{"formula": "MgY2Ag5", "sg": "I4/mmm", "case": "substitutional Gd on the Y site (Gd_Y), substituted fraction x = 1/8", "xc": "r²SCAN", "substitutional energy [eV]": 0.22}
{"formula": "Ba2RuInO6", "sg": "Fm-3m", "case": "substitutional Sn on the In site (Sn_In), substituted fraction x = 1/4", "xc": "TM", "remark": "not the ground state; doubtful: it includes the strain energy of another functional's geometry", "substitutional energy [eV]": -0.22}
{"formula": "Zr6NbMoC8", "sg": "C2/m", "case": "P substituting for C (site 2 of 4), 1 in 24", "xc": "PET-OMat-S (machine-learned potential)", "remark": "doubtful: the cells may differ in a second way, such as a distortion that only some of them made, so their differences needn't come from the stated change", "substitutional energy [eV]": 0.26}
{"formula": "ditantalum silicide (Ta2Si)", "sg": "I4/mcm", "case": "substitutional Rh on the Si site (Rh_Si), substituted fraction x = 1/8", "xc": "GGA-PBEsol", "substitutional energy [eV]": 0.77}
{"formula": "BaNiO3", "sg": "P63mc", "case": "Ta substituting for Ni, 1 in 6", "xc": "HSE", "remark": "doubtful: it includes the strain energy of another functional's geometry", "substitutional energy [eV]": -6.97}
{"formula": "monoclinic Lu2O3", "sg": "C2/m", "case": "P substituting for O (site 2 of 5), 1 in 18", "xc": "SevenNet-l3i5 (machine-learned potential)", "substitutional energy [eV]": 6.81}
{"formula": "Sn8Ge3Si5", "sg": "Pm", "case": "substitutional Ga on the Sn site (Ga_Sn) (site 2 of 8), substituted fraction x = 1/16", "xc": "r2SCAN+SOC", "remark": "doubtful: it includes the strain energy of another functional's geometry", "substitutional energy [eV]": -0.34}
{"formula": "niobium monoxide (NbO)", "sg": "Pm-3m", "case": "substitutional Sc on the Nb site (Sc_Nb), substituted fraction x = 1/12", "xc": "r²SCAN", "substitutional energy [eV]": -1.64}
{"formula": "CuInSiTe4", "sg": "I-4", "case": "substitutional Se on the Te site (Se_Te), substituted fraction x = 1/20", "xc": "TM", "remark": "doubtful: it includes the strain energy of another functional's geometry", "substitutional energy [eV]": -0.40}
{"formula": "CsCl-type ruthenium monosilicide", "case": "substitutional Sb on the Ru site (Sb_Ru), substituted fraction x = 1/16", "xc": "r²SCAN", "remark": "doubtful: two programs disagree under PBEsol", "substitutional energy [eV]": 7.04}
{"formula": "Bi2STeCl2", "sg": "P3m1", "case": "substitutional I on the Cl site (I_Cl) (site 1 of 2), substituted fraction x = 1/8", "xc": "HSE06+D3(BJ)", "remark": "doubtful: it includes the strain energy of another functional's geometry", "substitutional energy [eV]": 0.44}
{"formula": "majindeite (Mg2Mo3O8)", "case": "substitutional Si on the Mg site (Si_Mg) (4-fold site), substituted fraction x = 1/4", "xc": "GGA-PBEsol", "remark": "doubtful: this method may have relaxed the cell to another structure than the given one", "substitutional energy [eV]": 0.97}
{"formula": "Sc3RhAl3Si2", "sg": "P-62m", "case": "substitutional Zn on the Al site (Zn_Al), substituted fraction x = 1/9", "xc": "r²SCAN", "substitutional energy [eV]": 0.28}
{"formula": "τ-MnAl", "sg": "P4/mmm", "case": "Sc substituting for Al, 1 in 16", "xc": "r2SCAN+rVV10", "remark": "doubtful: it includes the strain energy of another functional's geometry", "substitutional energy [eV]": 0.96}
{"formula": "Sr3Sn5", "sg": "Cmcm", "case": "substitutional Ga on the Sn site (Ga_Sn) (11-fold site), substituted fraction x = 1/20", "xc": "PET-OMAD-S (machine-learned potential)", "substitutional energy [eV]": 0.21}
{"formula": "InGaAl2O6", "sg": "R3m", "case": "substitutional Si on the In site (Si_In), substituted fraction x = 1/4", "xc": "r2SCAN+rVV10", "remark": "doubtful", "substitutional energy [eV]": -0.77}
{"formula": "Cd2HfSnO6", "sg": "R3", "case": "Bi substituting for Sn, 1 in 4", "xc": "GGA-PBEsol", "substitutional energy [eV]": 2.75}
{"formula": "HfRhNiZn", "sg": "I-4m2", "case": "substitutional Mo on the Hf site (Mo_Hf), substituted fraction x = 1/8", "xc": "HSE", "substitutional energy [eV]": 2.38}
{"formula": "ZrIrPt2", "sg": "P4/mmm", "case": "substitutional Na on the Zr site (Na_Zr), substituted fraction x = 1/8", "xc": "SevenNet-0 (machine-learned potential)", "substitutional energy [eV]": 3.16}
{"formula": "HfS3", "sg": "P21/m", "case": "Ga substituting for Hf, 1 in 8", "xc": "r2SCAN+D3(BJ)", "substitutional energy [eV]": 5.17}
{"formula": "Ba2SrIn2As4", "sg": "P-1", "case": "substitutional Sb on the As site (Sb_As) (3-fold site), substituted fraction x = 1/16", "xc": "PET-MAD-S 1.6 (machine-learned potential)", "substitutional energy [eV]": 0.33}
{"formula": "Sr3Al3Ge2SbO14", "sg": "P321", "case": "substitutional Ag on the Sr site (Ag_Sr), substituted fraction x = 1/6", "xc": "r²SCAN", "substitutional energy [eV]": 8.41}
{"formula": "CdZnSeTe", "sg": "I2_12_12_1", "case": "substitutional Hg on the Zn site (Hg_Zn), substituted fraction x = 1/8", "xc": "GGA-PBEsol", "substitutional energy [eV]": 0.76}
{"formula": "LaYBi", "sg": "I4/mmm", "case": "substitutional Sr on the La site (Sr_La), substituted fraction x = 1/10", "xc": "r2SCAN+SOC", "remark": "doubtful: it includes the strain energy of another functional's geometry", "substitutional energy [eV]": 0.64}
{"formula": "Zn2SnGeAs4", "sg": "I-4", "case": "substitutional Si on the Sn site (Si_Sn), substituted fraction x = 1/5", "xc": "GGA-PBEsol", "substitutional energy [eV]": -0.06}
{"formula": "CaSc4Se5", "sg": "C2/m", "case": "substitutional Hf on the Sc site (Hf_Sc) (site 1 of 2), substituted fraction x = 1/12", "xc": "r²SCAN", "substitutional energy [eV]": 1.85}
{"formula": "iron indium selenide (FeIn2Se4)", "sg": "I-42m", "case": "substitutional Li on the Fe site (Li_Fe), substituted fraction x = 1/5", "xc": "r²SCAN", "substitutional energy [eV]": -1.53}
{"formula": "WMoRu3Co3", "sg": "P-6m2", "case": "substitutional Rh on the Ru site (Rh_Ru), substituted fraction x = 1/9", "xc": "SevenNet-l3i5 (machine-learned potential)", "substitutional energy [eV]": -0.16}
{"formula": "Sc2Ni3Zn", "sg": "P63/mmc", "case": "Ti substituting for Sc, 1 in 12", "xc": "r²SCAN", "substitutional energy [eV]": 0.60}
{"formula": "Zr3AlC2 MAX phase", "sg": "P6_3/mmc", "case": "substitutional Mg on the Zr site (Mg_Zr) (6-fold site), substituted fraction x = 1/24", "xc": "HSE", "substitutional energy [eV]": 3.78}
{"formula": "Ba2AuAg3Sn4", "sg": "C222", "case": "substitutional K on the Ba site (K_Ba), substituted fraction x = 1/6", "xc": "rev-vdW-DF2", "remark": "doubtful: it includes the strain energy of another functional's geometry", "substitutional energy [eV]": 1.60}
{"formula": "InGa6As6Sb", "sg": "Cm", "case": "substitutional Si on the Ga site (Si_Ga) (site 5 of 6), substituted fraction x = 1/18", "xc": "HSE", "remark": "doubtful: it includes the strain energy of another functional's geometry", "substitutional energy [eV]": 1.71}